r²SCAN run on AgInSiSe₄ [#82] finished: magnetization M = 0.00 Bohr magnetons per atom
r²SCAN run on YHf2Zr10C8O8 [R-3m] finished: magnetization M = 0.00 Bohr magnetons per atom
r²SCAN+rVV10 run on nickel selenite (NiSeO₃) [#62] finished: magnetization M = 0.00 Bohr magnetons per atom
r²SCANh run on Zn₁₅Sn₈GeSi₈As₃₂ [#81] finished: magnetization M = 0.00 Bohr magnetons per atom